Compound	Symmetry	Functional	Remark	Result
orthorhombic MgPd3Ag2	Cmmm	r2SCAN	-	mean atoms-in-molecules (AIM) basin volume for Mg 5.4 Å^3; mean atoms-in-molecules (AIM) basin volume for Pd 19.2 Å^3; mean atoms-in-molecules (AIM) basin volume for Ag 16.2 Å^3
monoclinic C3H2K2O5	P2_1/c	HSE06	-	computed Eg^dir 6.69 eV; computed band gap with SOC 6.64 eV
monoclinic K2Er2NpSe6	C2/m	r2SCAN+rVV10 shifted to the HSE06 gap	4f levels left out	computed E_onset − Eg 0.31 eV; optical absorption edge at 10 μm⁻¹ (direct transitions only) 3.13 eV; direct-transition absorption coefficient α(589 nm) 0.00 per μm; ideal solar conversion efficiency of a 0.5 micron thick PV cell without phonon-assisted absorption 7.7 %
trigonal Mg3HfCu8	P3m1	r2SCAN	-	ħω_p 4.04 eV; root-mean-square Fermi velocity 4.15 ×10⁵ m/s; ρ0λ product 13.8 ×10⁻¹⁶ Ω m²; minimum plasma energy ħω_p 3.28 eV; ħω_p (max) 4.37 eV; product of resistivity and electron mean free path along the most favourable axis 12.3 ×10⁻¹⁶ Ω m²